Computed values

Ta9W18C18N9H (Amm2), nonmagnetic calculation by r2SCAN meta-GGA => average volume per atom 10.4 Å³ per atom
AgAuO2Pb (C2/c) by G0W0 with spin-orbit coupling => calculated bandgap energy 1.55 eV